Calculated properties

We ran HSE06 on r2SCAN geometries on an O atom (bonded to 2 In, 1 Ga and 1 Zn; 2.53 Å from the defect) at interstitial H (charge -1; as H on metal; nearest metals Zn at 1.8 Å, In at 1.9 Å, Zn at 2.5 Å, In at 3.4 Å and Zn at 3.5 Å) in amorphous InGaZnO4 generated with a cooling rate of 3 K/ps (remark: such values missed their lab check; a learned potential made the glass; usually not the lowest form at this charge; includes a lasting rearrangement of the glass) and found that its quadrupole coupling C_Q of ¹⁷O is 2.58 MHz.